Calculated properties

2H-aluminum nitride, substitutional Sr impurity at the Al site, charge +1, spin 1, about Cs symmetry, nucleus: Al with 4 N at 1.87 to 1.90 Å, 4.51 Å from the atom with the most spin, mean of 2 alike; PBEsol on HSE06 geometries; ²⁷Al quadrupolar coupling constant -2.37 MHz; Voronoi spin population of the atom 0.006 electrons